Calculated properties

At the HSE06 (relaxed in HSE06) level, O interstitial in low-density amorphous InGaZnO₄ (5.53 g/cm³) (at a site where it rests at charge 0 as a peroxide ion, with O bonded to Zn at 2.00 Å, Ga at 2.05 Å, In at 2.38 Å, and O bonded to Zn at 1.97 Å, Zn at 2.11 Å) (remark: a learned potential made the glass; not checked against measurements, and a related check on crystals missed; one site in one model; includes a lasting rearrangement of the glass) shows a charge-state transition level (−/2−) under the CBM of 1.46 eV, a charge-state transition level (0/2−) referenced to the VBM of 1.58 eV and a charge-state transition level (−/2−) referenced to the VBM of 1.22 eV.